First-principles data

r2SCAN+D3(BJ) predicts that trigonal Hf$_{4}$SnS$_{7}$Se$_{3}$ (No. 156) has an orientationally averaged effective hole mass (harmonic average) of 0.337 m_e.
GFN1-xTB (tight binding) gives Ga3AlNP3 (Amm2) a lowest q = 0 optical phonon frequency ν$_{opt}$ (minus sign if imaginary) of 68.48 cm^-1.
r²SCAN gives VFeIr2 (Pmmm) (remark: doubtful) a mass per unit volume of 15.06 g/cc, a mean NN distance of 2.636 angstrom, a unit cell dimension a of 2.784 angstrom, a lattice constant b of 3.542 angstrom, a lattice parameter c of 5.493 angstrom and an average distance from the V site to its 12 nearest neighbors of 2.683 angstrom.
DFT-LDA predicts that trigonal vanadium iridium nickel silicide V$_{2}$IrNi$_{2}$Si$_{4}$ (No. 156) has an average volume per atom of 13.8 Å^3/atom.
MS0 predicts that trigonal sodium scandium tungsten oxide NaScW$_{2}$O$_{8}$ (No. 164) has an average volume per atom of 15.7 Å^3/atom.
rev-vdW-DF2 predicts that rhombohedral Ge$_{3}$NO$_{4}$F$_{3}$ (No. 146) has a theoretical electronic band gap of 1.93 eV.
vdW-DF-cx predicts that rhombohedral Cs$_{2}$Rb$_{2}$KCuSb$_{2}$ (No. 166) (-1% isotropic strain within the (10-10) plane) has a theoretical electronic band gap of 0.75 eV.
MACE-MPA-0 (machine-learned potential) predicts that 8H-ZnS (P63mc) (+2.4% biaxial strain in the (11-20) plane, other dimensions held) has an E$_{strain}$ of 11.19 meV atom⁻¹ and an average of the two in-plane principal stresses (tension taken as positive) of 3.504 GPa.